DFT results

According to r²SCAN, ordered Y3AsTe0.5S1.5 in C2/m, No. 12 has a shear modulus G of 52.8 GPa, a Young's modulus of elasticity of 131 GPa, a Poisson's ratio (μ) of 0.24, a density ρ of 5.31 g cm⁻³, a bulk modulus (K) of 84.4 GPa and a universal anisotropy index A^U of 0.92.